First-principles data

Crystal & System & Functional & Remark & Result \\
\hline
non-crystalline In–Ga–Zn oxide with [In]:[Ga]:[Zn] = 5:1:6 & O atom (bonded to 1 In and 2 Zn; to 2 In and 2 Zn without the defect; 3.17 Å from the defect) at interstitial H (charge -1; as a hydroxyl; nearest metals Zn at 2.4 Å, Zn at 2.5 Å, In at 2.6 Å, In at 2.6 Å and In at 3.1 Å) & LAK on r2SCAN geometries & such values missed their lab check; a learned potential made the glass; it may ionize in a larger cell; metals trap two of the electrons, and in HSE06 such forms are almost never as stable as charge +1; includes a lasting rearrangement of the glass & ¹⁷O C_Q 5.13 MHz \\
3-atom Ag nanocluster on adsorbate-free beta-Mo2N(001) & lowest in energy among the flat-lying isomers & PBEsol & - & closest Ag···Ag contact within the cluster 2.72 Å; closest contact with a surface N atom 2.42 Å; net Bader charge of the cluster -0.62 e; ms of the cluster (Hirshfeld, net) 0.0 μB; adhesion energy relative to the free cluster frozen in its supported geometry (positive = bound) 5.60 eV \\
hydroxylated monoclinic HfO2(-111) surface (2.3 terminal OH/nm², 2.3 bridging OH/nm²) & surface O atom (bonded to 2 H and Hf; donating an H bond to Cl; 0.4 Å above the adsorbate-free surface's top heavy atom) beside intact adsorbed TaCl5, surface coverage 0.76 nm⁻² & r2SCAN on r2SCAN+rVV10 geometries & a bond of the surface opens & initial-state Bader charge of O (no core hole) -1.30 e; Bader charge of O with the core hole (hole charge included) -0.89 e \\
B/P co-doped amorphous silica (3 B and 2 P per 14 Si, Si28B6P4O75 supercell) & reaction Si-O + NH3 → Si-NH2 + H-O of one molecule with one Si-O bond, one representative site, d(Si–O) = 1.61 Å, ∠Si–O–Si = 139°, attacked Si bound to 4 O, leaving O to 2 Si & PBE0-D3(BJ) on r2SCAN+rVV10 geometries & not checked against measurements; the glass is a bond-switching model & pre-reaction complex (PRC) formation energy from the free gas molecule and the empty glass host -0.44 eV \\
vacant O site at the 180° domain wall lying in the (010) plane of the polar o-phase (Pca2₁) of Hf0.5Zr0.5O2 & with the tetragonal pattern reversed and the polar layers in register, which is locally Pbca, cations ordered in planes that alternate along c, charge +2, defect at (0.25, 0.25, 0.25) of the non-polar parent's cell, 4-fold O site, one defect per 53 Å² of wall & PBEsol on r2SCAN+rVV10 geometries & not checked against measurements; uncorrected for its images' field, which can attract the wall & binding energy of the defect to the domain wall, positive for attraction -0.001 eV; absolute energy difference between the two domains 0.065 eV \\
α-Al2O3 & complex formed by F substituting for O and an O vacancy (F_O–V_O), charge 0, spin 1/2, about C1 symmetry, nucleus: Al with 5 O at 1.88 to 2.01 Å, 2.71 Å from the atom with the most spin & DD-PBE0 on HSE06 geometries & - & ²⁷Al quadrupolar coupling constant -6.61 MHz; spin-up minus spin-down electron count in the atom's Voronoi cell 0.187 electrons \\
amorphous Si3N4 with one added Ru atom & charge q = +2, EF − E_VBM = Eg/2, mean of the per-cell minimum-energy sites & DD-PBE0 on r2SCAN geometries & not checked against measurements; a learned potential made the glass; the guest binds to a flaw of the glass in some cells & formation energy with μ_Ru set to the energy of an isolated Ru atom -2.35 eV \\
a-InGaZnO4 functionalized with OH at 6.9 groups/nm² & S atom (bonded to H and C, and to Ga of the surface; donating an H bond to O) of intact adsorbed EtSH, surface coverage 0.86 nm⁻² & PBEsol ΔSCF on r2SCAN+rVV10 geometries & not checked against measurements; one small patch, and a learned potential made the glass; the surface is metastable, as it has a lower form & S 2p3/2 XPS chemical shift with respect to gaseous ethanethiol (S bonded to H and C) -0.82 eV \\
gaseous Ti(MeCp)(OH)3 & - & PBE0-D3(BJ) & - & permanent electric dipole moment 1.90 D; orbital energy of the HOMO -6.98 eV; computed frontier orbital energy gap 6.07 eV; E_ZPVE 398.5 kJ mol⁻¹; standard-state entropy at 298 K 454 J/(mol K); harmonic wavenumber of the strongest infrared band 3968 cm-1 \\
the reaction CH3NC(CH)O* + O* → CH3NC(C)O* + OH* on Ru(10-11) & - & optB88-vdW//rev-vdW-DF2 & the same calculation in rev-vdW-DF2 missed its lab check & Ea relative to separately adsorbed reactants 1.29 eV \\
O interstitial in amorphous In-Zn-O (In:Zn = 5:1) & site optimized at q = 0 to a peroxide unit, with In neighbors 2.16 and 2.24 Å from one O and 2.16 and 2.28 Å from the other & HISS & a learned potential made the glass; not checked against measurements, and a related check on crystals missed; one site in one model; includes a lasting rearrangement of the glass & (2-/0) level's depth below the conduction band minimum 0.75 eV; (2-/0) level relative to the valence band maximum 1.89 eV \\
a free-standing (-101) film of 10 cation layers cut from monoclinic (P21/c) ZrO2 & bare & r2SCAN+rVV10 & not checked against measurements; the k-mesh can miss a band edge & two-surface average ionization energy (IE) 6.66 eV; electron affinity averaged over both surfaces 2.38 eV; computed bandgap energy (counting any surface states) 4.27 eV \\
diffusion of the Si self-interstitial in bulk B20 CoSi & - & rev-vdW-DF2 & the same calculation in r2SCAN missed its lab check; the defect's lowest form includes an antisite, and might come apart & energy barrier for migration 0.73 eV \\
bixbyite In2O3 & interstitial O (O_i), charge +1, spin 1/2, about C1 symmetry, nucleus: In with 6 O at 2.13 to 2.25 Å, 4.85 Å from the atom with the most spin & DD-PBE0 on HSE06 geometries & - & quadrupolar coupling constant CQ of ¹¹⁵In -76.3 MHz; spin-up minus spin-down electron count in the atom's Voronoi cell 0.000 electrons \\
bare TiN(100) against amorphous SiO2 terminated by 4.1 OH per nm² & initial uptake of trimethylaluminium with no inhibitor, p_precursor = 10 Pa & transition-state theory on optB88-vdW//r2SCAN+rVV10 (no better than guessing on published processes) & r2SCAN+rVV10 missed its lab check on sticking probabilities; first steps on ideal surfaces, not a film's selectivity; one patch of a glass that a learned potential made; the slab has a lower form; this approach missed its lab check on selectivity; uptake on TiN(100) may be too high & log₁₀(r(TiN(100))/r(SiO2)), T = 150 °C 0.0 \\
Fe + Zr system (two neutral atoms in free space) & lowest-lying electronic state obtained & scalar-relativistic r2SCAN & - & HOMO energy at 0.25 Å -4.98 eV; HOMO energy at 0.3 Å -5.55 eV; HOMO energy at 0.35 Å -5.54 eV; HOMO energy at 0.4 Å -5.41 eV; HOMO energy at 0.45 Å -3.65 eV; HOMO energy at 0.5 Å -3.92 eV \\